Calculated properties

rev-vdW-DF2 run on bare RuAl(110) surface, ordered monolayer of the carboxylic acid C5H10O2 (R-COOH → RCOO* + ½ H2, R = butyl), 3.19 molecules per nm², 2 per cell (remark: this kind of calculation missed its lab check; r2SCAN+rVV10's magnetism here may be an artefact; such tilts were far too large) finished: tail tilt ⟨θ⟩ from the surface normal = 76 °